Simulation summary

According to PBEsol ΔSCF on HSE06 geometries, an O atom (bonded to 3 Hf at 1.98 to 2.27 Å; 3.7 Å from the defect's centre; 2.1 Å into the amorphous HfO2 from the interface) at an O vacancy (charge +2; 2.7 Å into the amorphous HfO2 from the interface) in a stack of HfO2-on-silicon system with (001) substrate orientation (remark: atoms' shifts narrowly missed their lab check; one small model of the interface; includes a wider rearrangement of the stack; atoms move off their sites) has a core-level O 1s binding-energy shift (relative to the same atom without the defect) of 0.52 eV, an initial-state part of the O 1s shift (relative to the same atom without the defect) of 0.65 eV and a final-state (screening) part of the O 1s shift (relative to the same atom without the defect) of -0.13 eV.
According to PBEsol ΔSCF on HSE06 geometries, an O atom (bonded to 1 H at 0.97 Å and 2 In at 2.08 to 2.19 Å; bonded to the added H; 3.2 Å into the amorphous In2O3 from the interface) at an In vacancy with added 3 H (charge +2; 3.5 Å into the amorphous In2O3 from the interface) in a stack of a-HfO2 on a-In2O3 (remark: atoms' shifts narrowly missed their lab check; one small model of the interface; includes a wider rearrangement of the stack) has a core-level O 1s binding-energy shift (relative to the mean line inside the amorphous In2O3 without the defect) of 1.10 eV, an initial-state part of the O 1s shift (relative to the mean line inside the amorphous In2O3 without the defect) of 0.19 eV and a final-state (screening) part of the O 1s shift (relative to the mean line inside the amorphous In2O3 without the defect) of 0.91 eV.
According to r2SCAN ΔSCF on r2SCAN+rVV10 geometries, an O atom (in C3H7O; bonded to C, and to 3 Ti of the surface) of reacted iPrOH (split into C3H7O (on Ti) and H (on Ti)) on pristine titanium (0001) substrate (θ = 0.84 nm⁻²) (remark: not checked against measurements; other products may be lower) has a core-level O 1s binding-energy shift (relative to O bonded to H and C in gaseous iPrOH, after adding the adsorbate-free surface's work function) of -1.71 eV, an initial-state part of the O 1s shift (relative to O bonded to H and C in gaseous iPrOH, after adding the adsorbate-free surface's work function) of 2.23 eV and a final-state (screening) part of the O 1s shift (relative to O bonded to H and C in gaseous iPrOH, after adding the adsorbate-free surface's work function) of -3.94 eV.
At the r2SCAN ΔSCF level, an O atom (neighbours Ga at 1.82 Å (which has 5 O), Ga at 1.86 Å (5 O), In at 2.07 Å (5 O); 3.01 Å from the defect) at an O vacancy (charge 0; the missing O was bonded to 1 In and 2 Ga; nearest metals Ga at 1.6 Å, Ga at 1.6 Å, In at 2.3 Å, Ga at 3.5 Å and Ga at 3.8 Å) in amorphous In-Ga-Zn oxide (In:Ga:Zn = 2:3:1) (remark: not checked against measurements; a learned potential made the glass) shows a core-level O 1s binding-energy shift (relative to its element's mean in the defect-free film) of -0.32 eV.
At the LAK ΔSCF on r2SCAN geometries level, an O atom (of a hydroxyl; neighbours Ga at 1.87 Å (which has 4 O), Ga at 1.99 Å (5 O); H at 0.969 Å; 0.97 Å from the defect) at interstitial H (charge +1; as a hydroxyl; nearest metals Ga at 2.4 Å, Ga at 2.5 Å, Ga at 2.6 Å, Ga at 3.0 Å and Ga at 3.4 Å) in amorphous In-Ga oxide (In:Ga = 1:5) (remark: a learned potential made the glass; without the cell's charged background, about 0.2 eV higher per unit of positive charge) shows a core-level O 1s binding-energy shift (relative to its element's mean in the defect-free film) of 1.96 eV.
According to PBEsol ΔSCF on r2SCAN+rVV10 geometries, an O atom (bonded to H and C; donating an H bond to O) of intact adsorbed HCOOH on amine-functionalized monoclinic HfO2(001) bearing 3.8 bridging NH2 and 3.8 bridging OH groups per square nanometer (θ = 0.95 nm⁻²) (remark: not checked against measurements; the surface is metastable, as it has a lower form; at best metastable, as a reacted form is lower) has a core-level O 1s binding-energy shift (relative to O bonded to H and C in gaseous HCOOH) of -2.08 eV.
According to HSE06 ΔSCF, an O atom (bonded to 2 Si at 1.60 to 1.67 Å with an angle of 156°; 3.5 Å from the defect's centre; 0.4 Å into the amorphous SiO2 from the interface) at a Si dangling bond (backed by three Si) (charge -1; 0.5 Å into the Si from the interface) in a stack of SiO2-on-silicon system with (001) substrate orientation (remark: atoms' shifts narrowly missed their lab check; one small model of the interface) has a core-level O 1s binding-energy shift (relative to the mean line inside the amorphous SiO2 without the defect) of -1.64 eV.
According to PBEsol ΔSCF on HSE06 geometries, an O atom (bonded to 3 Ga at 1.88 to 1.91 Å; 2.7 Å from the defect's centre; 1.0 Å into the β-Ga2O3 from the interface) at interstitial H (charge -1; 1.1 Å into the amorphous Al2O3 from the interface) in a stack of a-Al2O3 on (-201)-oriented β-Ga2O3 (remark: atoms' shifts narrowly missed their lab check; one small model of the interface; the glass has partly ordered) has a core-level O 1s binding-energy shift (relative to the mean line inside the β-Ga2O3 without the defect) of -0.84 eV, an initial-state part of the O 1s shift (relative to the mean line inside the β-Ga2O3 without the defect) of -1.04 eV and a final-state (screening) part of the O 1s shift (relative to the mean line inside the β-Ga2O3 without the defect) of 0.20 eV.